Simulation summary

1. hexagonal KLuTe2 in P6_3/mmc, #194: CAM-B3LYP+SOC elastic stiffness c33 53.24 GPa, elastic stiffness c44 15.49 GPa, isotropic Poisson ratio (VRH) 0.244, polycrystalline longitudinal sound velocity 3.169 km/s, transverse sound velocity vt of the polycrystalline aggregate 1.845 km/s, Debye temperature ΘD from the average sound velocity 185.8 K
2. tetragonal TaZr4W5 in P4/mmm, #123: PET-MAD-S 1.6 (machine-learned potential) elastic stiffness c44 36.60 GPa, isotropic Poisson ratio (VRH) 0.402, polycrystalline longitudinal sound velocity 3.639 km/s, transverse sound velocity vt of the polycrystalline aggregate 1.475 km/s, Debye temperature ΘD from the average sound velocity 188.5 K